Simulation summary

[DFT-PBEsol] Fe₂CoGe in P4/mmm (remark: doubtful: the cell and its end members may not have kept one structure): energy of mixing ΔE_mix (reference states: Fe₃Ge and Co₃Ge, both in space group Pm-3m) = -14.86 meV per atom
[DFT-r2SCAN] FeCo2Ge in P4/mmm (remark: doubtful: the cell and its end members may not have kept one structure): energy of mixing ΔE_mix (reference states: Fe₃Ge and Co₃Ge, both in space group Pm-3m) = -192.4 meV per atom